First-principles data

HfCa2O4 (No. 139) by DFT-r2SCAN (remark: doubtful) => formation energy per atom -3.38 eV atom⁻¹
CuK2Cl3 (No. 139) by DFT-r2SCAN => electron effective mass m* 0.45 mₑ
Pb4Ca2Se3S3 (No. 10) by SevenNet-l3i5 (machine-learned potential) => formation energy per atom -1.04 eV atom⁻¹
CaSbO3 (No. 148), +4.5% shear deformation between [11-20] and [0001] by DFT-r2SCAN => optical transition energy (median) 6.489 eV, strain energy 4.717 meV/atom, stress in shear 2.408 GPa